DFT results

## hexagonal Cr2MoVN4 (space group P-6m2)
optB88-vdW results
density of states within about 0.4 eV of the Fermi level: 0.521 states/eV per atom

## cubic UAs (space group Pm-3m), (110) facet, 7.3 Å thick
DFT (LDA) results
density of states within about 0.2 eV of the Fermi level: 2.869 states/eV per atom
spin polarisation near the Fermi level: 75.83 %
largest spin moment on one atom: 2.343 μB

## rhombohedral KLaSSe (space group R3m)
GAM results
mean electronic relative permittivity: 4.883
long-wavelength refractive index (mean over directions): 2.210
birefringence (extraordinary less ordinary index): -0.341

## hexagonal UCoAl (space group P-62m), (10-10) facet, 5.6 Å thick
DFT-PBEsol results
mean distance to the nearest neighbour: 2.487 Å
distance between the film's outermost nuclei: 4.420 Å
shortest distance between two atoms: 2.401 Å

## rhombohedral Pt3Pd5 (space group R-3m), neutral V_Pd (site 1 of 3), simulation box of 32 atoms
hybrid DFT (HSE06) results
density of states within about 0.4 eV of the Fermi level: 1.078 states/eV per atom

## Co2Pt2Ni3 (space group R3m), (11-20) surface, 6.5 Å film
DFT (r2SCAN) results
work function: 4.70 eV

## Sc2Ru3In (space group Cmmm)
r2SCAN+D3(BJ)-ATM results
density of states within about 0.2 eV of the Fermi level: 0.870 states/eV per atom

## Ta6V2Pd (space group Immm)
hybrid DFT (HSE06) results
theoretical band gap: 0.00 eV